Computed values

Crystal; Symmetry; Functional; Remark; Mixing enthalpy with respect to Pm3̄m CuZr and Pm3̄m CuPd [meV per atom]
Cu₄Zr₃Pd; Im3̄m; EAM (force field); doubtful: the cell and its end members may not have kept one structure; -80.42